Computed values

formula & case & functional & remark & trap energy ET − EV for the +1/-1 transition, with respect to the a-InGaZn₄O₇ valence band [eV] \\
\hline
interstitial F near the a-HfO₂/a-InGaZn₄O₇ interface & 0.4 Å from interface 2 in a-InGaZn₄O₇, bonded to 2 Hf for q = +1 and to 1 Hf for q = -1 & HISS & one site in one model; includes a wider rearrangement of the stack; involves a charge at which the stack's own anions bond to each other; the defect moves or rebonds away from this site; its depth differs with its charge; the same calculation in HSE06 missed its lab check & 2.14 \\